gaseous BH3(NH3), name: amminetrihydridoboron by binary-encounter-Bethe (BEB) theory on Hartree-Fock orbitals with an ωB97M-V threshold (remark: not checked against measurements) -> peak total electron-impact ionization cross section 6.55 Å², electron energy at the peak of the ionization cross section 68 eV
oxygen vacancy near the a-HfO2/a-In3GaZn2O8 interface, within a-In3GaZn2O8, 3.9 Å beyond interface 2, first shell of 4 In by r2SCAN (remark: one site in one model; a metastable level in HSE06; the glass itself may hold the carrier; the same calculation in HSE06 missed its lab check) -> transition level above valence band of amorphous In3GaZn2O8 (+1/0) 0.50 eV
amorphous InZnO_x (In/Zn = 2/1), In atom (bonded to 6 O; 3.86 Å from the defect) at interstitial H (charge +1; as a hydroxyl; nearest metals Zn at 2.3 Å, In at 2.6 Å, In at 2.6 Å, Zn at 2.6 Å and In at 2.9 Å) by r2SCAN (remark: such values missed their lab check, which had only other elements; a learned potential made the glass) -> quadrupole coupling C_Q of ¹¹⁵In -189 MHz, field-gradient asymmetry η 0.88
bare (0001) face of ruthenium, HfCl4 adsorbed on a full inhibitor layer of trichloro(propyl)silane (bound by Si(nPr)Cl3 → SiC3H7Cl* + 2 Cl*; 1.3 per nm²), less one molecule per cell,, A = 1.57 nm², P = 10 Pa by transition-state theory on optB88-vdW//r2SCAN+rVV10 (remark: not checked against measurements; with estimated vibrations) -> log10 of the equilibrium fractional coverage by the intact molecule, ignoring reactions (250 °C) 0.0